Simulation summary

Crystal	System	Method	Remark	VBM shift upon doping, with host-core alignment [eV]	Retained spectral weight at the valence band maximum (VBM) [%]	VBM weight on V [%]	VBM spin splitting (minority − majority) [eV]	Change in CBM energy due to doping, with the host atom cores as reference [eV]	Fraction of spectral weight preserved at the conduction band edge [%]
V-doped 2H-WS2 (P63/mmc, 12.5% of W sites substituted, 2.3×10²¹ cm⁻³)	bulk layered material, ordered neutral dopants, lattice constants fixed at pristine r2SCAN+rVV10 values, SOC neglected	HSE06 on r2SCAN+rVV10 geometries	not checked against measurements	0.370	78	20	0.783	0.105	95